First-principles data

r²SCAN predicts that AsLa3S6 [Cmc21, orthorhombic] has a bulk modulus of 46 GPa.
r2SCAN+rVV10 gives Ba3OTe2 [P4/nmm, tetragonal] a bulk modulus of 38 GPa.
r²SCAN predicts that Mg5Nb4O15 [P-3c1, trigonal] has a bulk modulus of 171 GPa.
r²SCAN gives C2GeZr4 [Cmcm, orthorhombic] a bulk modulus of 167 GPa.
r²SCAN predicts that Ge4HfNi15 [P4/mmm, tetragonal] has a bulk modulus of 210 GPa.
r²SCAN gives TaW4 [R-3m, rhombohedral] a bulk modulus of 297 GPa.
r2SCAN+rVV10 predicts that Na24Er7InBr48 [P-1] has a bulk modulus of 22 GPa.
GGA-PBEsol gives BPd6 [C2/c, monoclinic] a bulk modulus of 193 GPa.
r²SCAN gives Mg3S4Zn [P-43m, cubic] a bulk modulus of 64 GPa.
r2SCAN+rVV10 predicts that Ba4Hf3S10 [I4/mmm] has a bulk modulus of 73 GPa.
r²SCAN predicts that AsGa4Sb3 [I-42m, tetragonal] has a bulk modulus of 57 GPa.
r²SCAN gives CoCu [P3m1, trigonal] a bulk modulus of 186 GPa.
r2SCAN+rVV10 predicts that Al8Sb7N [F-43m] has a bulk modulus of 60 GPa.
r2SCAN+rVV10 gives RhSbSr [Pnma, orthorhombic] a bulk modulus of 84 GPa.
r²SCAN predicts that GeNa2O5Ti [P4/nmm, tetragonal] has a bulk modulus of 94 GPa.
r²SCAN predicts that As7Ge4InRb2 [Cm, monoclinic] has a bulk modulus of 20 GPa.